DFT results

ISe8Ta2 (I422, No. 97) / r²SCAN+rVV10 / bare plasma frequency ωpl 1.40 eV / vF,rms 4.84 ×10⁵ m/s / product of resistivity and mean free path 131 ×10⁻¹⁶ Ω m² / ωp,min 0.32 eV / Drude plasma energy (maximum over directions) 2.38 eV / product of resistivity and electron mean free path along the most favourable axis 45.6 ×10⁻¹⁶ Ω m² [expt.: plasma energy = 1.2 eV (along c)]
ordered Cd0.75Zn0.25O (Pmn21, No. 31) / r2SCAN meta-GGA / Bader volume averaged over Cd sites 17.2 Å³ / Bader volume averaged over Zn sites 11.0 Å³ / Bader volume averaged over O sites 14.3 Å³